DFT results

Within r²SCAN, NbNiCo4 (space group F-43m) (remark: doubtful) is found to have a ΔE_f of 0.0 eV atom⁻¹.
Ti2Ge2O7 (space group C2/m) was studied in MACE-MPA-0 (machine-learned potential) (remark: doubtful: it relaxed to a cell whose proportions differ from the given one's by over 8%), where its ΔE_f equals -2.3 eV atom⁻¹.
Within PBEsol, AlSbO3 (space group R3m) is found to have a ΔE_f of -2.1 eV atom⁻¹.
Within SevenNet-l3i5 (machine-learned potential), Cr10MnCu (space group C2/m) is found to have a ΔE_f of 0.1 eV atom⁻¹.
YCu3Ge (space group P4mm) was studied in r²SCAN, where its ΔE_f equals -0.4 eV atom⁻¹.
Within r²SCAN+D3(BJ), Ge3C (space group C2/m) (remark: doubtful: it includes the strain energy of another functional's geometry) is found to have a ΔE_f of 0.4 eV atom⁻¹.
Ga4SnSb2Te (space group I-42m) was studied in PBEsol+D3(BJ), where its ΔE_f equals -0.1 eV atom⁻¹.
Li2BaAsP (space group I4mm) was studied in LAK (remark: doubtful: it includes the strain energy of another functional's geometry), where its ΔE_f equals -0.9 eV atom⁻¹.
Within optB88-vdW, Ta2Pd (space group I4/mcm) is found to have a ΔE_f of -0.1 eV atom⁻¹.
MgTiAgIn (space group P4mm) was studied in PET-OMat-S (machine-learned potential), where its ΔE_f equals -0.1 eV atom⁻¹.
SrCaHgP2 (space group Cmc2_1) was studied in r²SCAN+D3(BJ) (remark: doubtful: it includes the strain energy of another functional's geometry), where its ΔE_f equals -1.1 eV atom⁻¹.
TiCu2Ga (space group F-43m) was studied in SOGGA11, where its ΔE_f equals -0.2 eV atom⁻¹.
Within r²SCAN, Zr3SiS (space group Cmcm) is found to have a ΔE_f of -1.2 eV atom⁻¹.
CaAg4Au (space group R3m) was studied in TPSS (remark: doubtful: it includes the strain energy of another functional's geometry), where its ΔE_f equals -0.2 eV atom⁻¹.
Within PBEsol, KLu2F7 (space group Cmmm) is found to have a ΔE_f of -3.8 eV atom⁻¹.
Within PBEsol, MgY3C (space group Pm-3m) is found to have a ΔE_f of -0.2 eV atom⁻¹.
Hf2SSe3 (space group Pm) was studied in LDA (remark: doubtful: it includes the strain energy of another functional's geometry), where its ΔE_f equals -1.4 eV atom⁻¹.
MgTi2Cr (space group P4/mmm) was studied in r²SCAN, where its ΔE_f equals 0.1 eV atom⁻¹.
Within OFR2, BaO4 (space group C2/c) is found to have a ΔE_f of -1.2 eV atom⁻¹.
CaLiLuIn (space group F-43m) was studied in BEEF-vdW, where its ΔE_f equals -0.2 eV atom⁻¹.
Within PBEsol, Ag3AlGa2O6 (space group C2/m) is found to have a ΔE_f of -1.5 eV atom⁻¹.
Pt2ZnGa2 (space group P-3m1) was studied in SCAN (remark: doubtful: it includes the strain energy of another functional's geometry), where its ΔE_f equals -0.7 eV atom⁻¹.
Within HSE06, BaAuAs2 (space group Cmcm) is found to have a ΔE_f of -0.7 eV atom⁻¹.
Within PBEsol, YAgTe2 (space group P2_12_12_1) is found to have a ΔE_f of -0.9 eV atom⁻¹.